First-principles data

| compound | symmetry | system | method | result | experiment |
|---|---|---|---|---|---|
| β-N4Si3 | P6_3/m | - | PBE+D3 | calculated bandgap energy 4.09 eV | N4Si3 (amorphous): band gap = 5.0 eV (approximate value) |
| Cs4F12PbSn3 | Im-3m | - | PBE | effective mass of electrons 0.34 m₀ | - |
| BC2P | P222_1 | - | PET-OMat-S (machine-learned potential) | compression modulus 244 GPa | - |
| AgBaBi | P6_3/mmc | neutral Ag vacancy, calculated in a cell of 24 atoms | r2SCAN | mean radial shift ⟨Δr⟩ of the defect's first neighbours (negative if inward) -0.054 Å; largest displacement of a host atom 0.054 Å | - |